DFT results

## adlayer of vtms on Al/Cu-terminated θ-CuAl2(101), 1.41 nm² cell, vtms: vinyltrimethylsilane, SiC5H12
optB88-vdW//rev-vdW-DF2 results
remark: not checked against measurements
mean adsorption energy (per adsorbate, negative for favorable adsorption) at a surface density of 0.7 nm⁻²: -0.98 eV
mean adsorption energy (per adsorbate, negative for favorable adsorption) at a surface density of 1.4 nm⁻²: -0.96 eV
mean adsorption energy (per adsorbate, negative for favorable adsorption) at a surface density of 2.1 nm⁻²: -1.01 eV
mean adsorption energy (per adsorbate, negative for favorable adsorption) at a surface density of 2.8 nm⁻²: -1.00 eV